Calculations on Ta6CrMo5 [Immm] (+3% biaxial strain in the (010) plane) with CHGNet 0.3.0 (machine-learned potential) yield an energy relative to the unstrained cell of 12.78 meV/atom and a mean in-plane stress, positive in tension of 3.961 GPa.

With r2SCAN meta-GGA, we obtain for orthorhombic Zr$_{3}$Nb$_{3}$Ir$_{2}$ [Pmm2] (+2.25% shear deformation between [100] and [001]) a mean distance to the nearest neighbour of 2.675 Å, a shortest distance from Nb to its first shell of neighbours of 2.595 Å and a longest distance from Nb to its first shell of neighbours of 3.253 Å.

With DFT (PBEsol), we obtain for orthorhombic PdSn$_{4}$ [Ccce] (biaxially strained by +3% in the (001) plane, cell otherwise fixed) (remark: doubtful) a density of states within about 0.2 eV of the Fermi level of 0.423 states/eV per atom and an energy relative to the unstrained cell of 17.87 meV/atom.

Calculations on trigonal NbMoSi$_{2}$C$_{4}$ [P3m1] (ordering with P3m1 symmetry, 10% of pairs unlike) with DFT (PBEsol) yield an energy relative to the P3m1 order with 40% unlike pairs of -101.2 meV/atom.

With DFT (PBEsol), we obtain for CrFeH [Pmma] a volume of 8 Å³ per atom.

With MS-PBEl, we obtain for cubic Fe$_{2}$MnPd [Fm$\bar{3}$m] a magnetic moment of 2.4 μB per atom.

With rev-vdW-DF2, we obtain for CoAlCl6 [C2/m] an energy relative to the C2 order of -0.314 meV/atom.

Calculations on cubic CrMn$_{2}$Ir [Fm$\bar{3}$m] with rSCAN yield a calculated band gap of 0.0 eV.

Calculations on NiAlCl6 [C2/m] (+3% biaxial strain in the (100) plane) with r²SCAN+rVV10 yield a longest distance from Ni to its first shell of neighbours of 2.374 Å and a strain normal to the (100) plane of -1.265 %.

Calculations on NdIrSb [I41md] with DFT (PBEsol) yield a density of states within about 0.2 eV of the Fermi level of 2.066 states/eV per atom, a spin polarisation near the Fermi level of 78.18 % and a largest spin moment on one atom of 2.995 μB.

Calculations on orthorhombic K$_{2}$MnS$_{2}$ [Ibam] (ε_[100] = -1.5%, uniaxial) with r2SCAN meta-GGA yield a longest distance from S to its first shell of neighbours of 2.438 Å and a mean transverse strain of 0.512 %.

Calculations on tetragonal MnFe$_{2}$Si [P4$_{2}$/mmc] with PET-OMat-S (machine-learned potential) yield an energy relative to the Fm-3m order of 87.70 meV/atom.

Calculations on a two-dimensional structure of NbWTe4 with r2SCAN meta-GGA yield a lattice constant a of 3.624 Å, a lattice constant b of 6.271 Å, a mean distance to the nearest neighbour of 2.745 Å, a height between the outermost atoms of 3.780 Å, a shortest distance from Nb to its first shell of neighbours of 2.786 Å and a longest distance from Nb to its first shell of neighbours of 2.826 Å.

Calculations on monoclinic ordered Cd$_{0.6}$Zn$_{0.4}$S$_{0.2}$Te$_{0.8}$ [Cm] with HSE06 hybrid DFT yield a formation energy of -0.6 eV per atom.

Calculations on tetragonal BaLuCuFeO$_{5}$ [P4mm] (ε_[110] = +0.75%, uniaxial) with HSE06 hybrid DFT (remark: not the ground state) yield a calculated band gap of 0.0 eV.

Calculations on rhombohedral Mg$_{4}$Pt$_{2}$Ag [R$\bar{3}$m] with r2SCAN meta-GGA yield a formation energy of -0.7 eV per atom.

With SG4, we obtain for orthorhombic Na$_{8}$AgAuBr$_{6}$ [Immm] a calculated band gap of 1.5 eV.

Calculations on orthorhombic Ir$_{3}$Fe [Cmcm] ((001) in-plane biaxial strain of -1%) with N12 yield a magnetic moment of 0.0 μB per atom.

Calculations on hexagonal MoIr$_{3}$Co$_{2}$ [P$\bar{6}$m2] with PET-OMat-S (machine-learned potential) yield an elastic constant C44 of 114.4 GPa, a Poisson's ratio (Hill average) of 0.270, a longitudinal speed of sound in a polycrystal of 5.155 km/s, a transverse speed of sound in a polycrystal of 2.892 km/s and an elastic Debye temperature of 400.7 K.

With OFR2, we obtain for trigonal HfMo$_{2}$Si$_{2}$C$_{5}$ [P3m1] a formation energy of 0.0 eV per atom.

Calculations on monoclinic PbZnSSe [P2/m] with r2SCAN meta-GGA yield a volume of 23 Å³ per atom.

With r2SCAN meta-GGA, we obtain for NaFeP [P4/nmm] (at 3 GPa) a density of states within about 0.2 eV of the Fermi level of 0.370 states/eV per atom.

Calculations on hcp ruthenium metal ((0001) in-plane biaxial strain of -1.6%) with DFT (PBEsol) yield a lowest optical phonon at the zone centre (negative if imaginary) of 201.6 cm⁻¹.

With DFT (PBEsol), we obtain for cubic MoCl$_{3}$ (molybdenum trichloride) [Pm$\bar{3}$m] (pressure: 0.5 GPa) (remark: doubtful: two programs disagree under PBEsol) a reflectance at 589 nm of 38.05 %, a refractive index at 589 nm of 0.305, an extinction coefficient at 589 nm of 0.517 and an extinction coefficient at 193 nm of 0.966.